Calculated properties

| compound | space group | theory | remark | mean electron mass [electron masses] |
|---|---|---|---|---|
| Ca$_{2}$ThTeS$_{3}$ | No. 38 | r²SCAN+D3(BJ)-ATM | - | 0.52 |
| CsBaSb | P4/nmm | HLE16 | doubtful | 1.38 |
| TlMgYCl$_{6}$ | No. 149 | HSE06 | - | 1.02 |
| In3Ga2AlAs6 | Pmm2 | r²SCAN+D3(BJ)-ATM | - | 0.05 |
| GePb$_{2}$Te$_{3}$ | No. 164 | HSE06 | doubtful | 0.13 |
| Pb$_{6}$HfO$_{8}$ | No. 225 | r²SCAN+rVV10 | - | 0.08 |
| CsLi$_{2}$P | No. 59 | r2SCAN | - | 0.32 |
| MgCd2BeSSe3 | Pm | PBEsol | - | 0.14 |